Simulation summary

| crystal | symmetry | case | method | remark | result |
|---|---|---|---|---|---|
| bare rhodium (111) substrate | - | band of the antisymmetric Mo-O stretch of O bonded to Mo and Rh (one mode per cell) at the reacting site before the step MoO2Cl* → MoO2* + Cl* (earlier: MoO2Cl2 dissociates at its bond to Cl), cell area 1.0 nm² | PBEsol | such values missed their lab check in r2SCAN+rVV10 | vibrational frequency in the harmonic approximation 781 cm^-1 |
| amine-functionalized monoclinic HfO2(001) (3.8 bridging NH2 per nm², 3.8 bridging OH per nm²) | - | band of the twist of NH2 bonded to two Hf (mixed with the wag of NH2 bonded to two Hf; 2 modes per cell) at the reacting site before the step N-H* + MoO2Cl2 → N-MoO2Cl* + HCl, cell area 1.1 nm² | rev-vdW-DF2 | such values missed their lab check in r2SCAN+rVV10 | intensity-weighted centroid of the harmonic frequencies 670 cm^-1 |
| Q³ α-cristobalite SiO2(101) surface (4.9 SiOH nm⁻²) | - | gain peak (mostly the O-H stretch of weakly hydrogen-bonded OH bonded to Si; the 2nd highest in wavenumber of 3 such) in the infrared difference spectrum (after less before, reacting groups only, field normal to the surface, 20 cm-1 line width) of the step Hf-O-H* + ZrCl4 → Hf-O-ZrCl3* + HCl (earlier: HfCl4 binds at O-H and loses Cl as HCl, then H2O replaces the grafted group's Cl with OH, releasing HCl (three times)), cell area 1.6 nm² | r²SCAN+rVV10 | such values missed their lab check in r2SCAN+rVV10; the product may have lower forms | vibrational frequency in the harmonic approximation 3695 cm^-1 |
| AlN(10-10) with 1 ML OH atop surface Al and 1 ML H atop surface N (one per site) | - | band of the symmetric N-C stretch of CH3 bonded to N (mixed with the rock of CH3 bonded to N; 3 modes per cell) at the reacting site after the step O-H* + Hf(NMe2)4 → O-Hf(NMe2)3* + HNMe2, cell area 0.9 nm² | PBEsol | the product may have lower forms | intensity-weighted centroid of the harmonic frequencies 965 cm^-1 |
| bare ruthenium (0001) substrate | - | band of the antisymmetric deformation of CH3 bonded to Al (2 modes per cell) at the reacting site after the step AlMe2(OiPr) → AlMe(OiPr)* + Me*, cell area 1.0 nm² | rev-vdW-DF2 | such values missed their lab check in r2SCAN+rVV10; the product may have lower forms | intensity-weighted centroid of the harmonic frequencies 1389 cm^-1 |
| bare iridium (111) substrate | - | band of the rock of CH3 bonded to C (mixed with the bend of CH bonded to two C and Ir; 3 modes per cell) at the reacting site after the step Pt(MeCp)Me3 → Pt(MeCp)Me2* + Me*, cell area 1.0 nm² | rev-vdW-DF2 | such values missed their lab check in r2SCAN+rVV10; other bonds also changed, which the equation doesn't show; the product may have lower forms | intensity-weighted centroid of the harmonic frequencies 977 cm^-1 |
| bare amorphous-InGaZnO4 surface | - | band of the Ga-C stretch of CH3 bonded to Ga (one mode per cell) at the reacting site after the step AlMe2* → AlMe* + Me* (earlier: AlMe3 monomer dissociates at its bond to Me), cell area 1.2 nm² | r²SCAN+rVV10 | such values missed their lab check in r2SCAN+rVV10; one small patch, and a learned potential made the glass; the product may have lower forms | vibrational frequency in the harmonic approximation 598 cm^-1; harmonic frequency with H replaced by D 547 cm^-1 |
| β-Si3N4(0001) functionalized with NH2 at 6.0/nm² and NH at 6.0/nm² | - | band of the bend of NH bonded to Hf and Si (mixed with the motion of the slab's own bonds; one mode per cell) at the reacting site before the step N-Hf(NH2)(NMe2)2* + NH3 → N-Hf(NH2)2(NMe2)* + HNMe2 (earlier: Hf(NMe2)4 binds at N-H and loses NMe2 as HNMe2, then NH3 replaces the grafted group's NMe2 with NH2, releasing HNMe2), cell area 1.5 nm² | r²SCAN+rVV10 | such values missed their lab check in r2SCAN+rVV10 | vibrational frequency in the harmonic approximation 967 cm^-1 |
| hydroxylated α-Al2O3(0001) (5.1 terminal OH/nm², 5.1 bridging OH/nm²) | - | band of the bend of OH bonded to three Al (mixed with the antisymmetric Al-O stretch of OH bonded to three Al; the lower in wavenumber of 2 such; 7 modes per cell), cell area 1.4 nm² | r²SCAN+rVV10 | such values missed their lab check in r2SCAN+rVV10 | intensity-weighted centroid of the harmonic frequencies 695 cm^-1; harmonic frequency with H replaced by D 564 cm^-1 |
| zinc-blende GaP | F-43m | defect pair of Si at the Ga position and Mg at the Ga position (Si_Ga–Mg_Ga), charge 0, Cs symmetry, local vibrational mode: the 2nd highest of 4 found about its light atoms | RPBE at r²SCAN's lattice | - | ω_harm (64-site cell, 1 k-point) 456 cm^-1 |
| fluorite CaF2 | - | defect pair of a F interstitial and O at the F position (F_i–O_F), charge 0, C3v symmetry, local vibrational mode: the only one found about its light atoms, mainly a stretch of F-O | PBEsol at r²SCAN's lattice | the ground state's spin is unsure; the defect has a further local mode, which wasn't calculated | vibrational frequency in the harmonic approximation 887 cm^-1 |
| α-GaN | - | defect pair of Si at the Ga position and Al at the Ga position (Si_Ga–Al_Ga), charge +1, Cs symmetry, local vibrational mode: the 3rd highest of 9 found about its light atoms, mainly a stretch of N-Si | RPBE at r²SCAN's lattice | further local modes may be missing; may lie within the host's longitudinal optical band | vibrational frequency in the harmonic approximation 770 cm^-1 |